| crystal | symmetry | system | functional | result |
|---|---|---|---|---|
| Ba₆NO₃F₂ | C2/m | (010) surface plane, 5.9 Å film | vdW-DF3-opt2 | DOS near EF (about ±0.2 eV) 0.349 states/eV per atom |
| Zr₂TiN | Immm | (100) surface plane, 9.9 Å film | BEEF-vdW | DOS near EF (about ±0.2 eV) 0.939 states/eV per atom |
| Sc₂TiNbGe₂ | P4̄m2 | (001) surface plane, 14.6 Å film | LDA | DOS near EF (about ±0.2 eV) 0.700 states/eV per atom |
| YNi₄Sn₆ | I4̄2m | (100) surface plane, 10.1 Å film | r2SCAN+SOC | DOS near EF (about ±0.2 eV) 0.545 states/eV per atom |
| Sn₄Bi₂P | R3̄m | (101̄1) surface plane, 11.0 Å film | TM | DOS near EF (about ±0.2 eV) 0.442 states/eV per atom |
| CaGe₂As₂ | R3̄m | - | r2SCAN+rVV10 | DOS near EF (about ±0.2 eV) 0.045 states/eV per atom |
| InTeS₂ | R3̄m | - | PBEsol | DOS near EF (about ±0.2 eV) 0.331 states/eV per atom; Fermi velocity averaged over the Fermi surface 5.644 10⁵ m/s; VRH shear modulus G 11.43 GPa; Hill Young's modulus EH 32.30 GPa; elastic stiffness c11 63.49 GPa; elastic stiffness c12 52.72 GPa |
| Sr₂LaAg₆ | - | (10-10) film, about 14 Å thick ({11-20} on the underlying hexagonal axes) | HSE06 | DOS near EF (about ±0.2 eV) 0.440 states/eV per atom |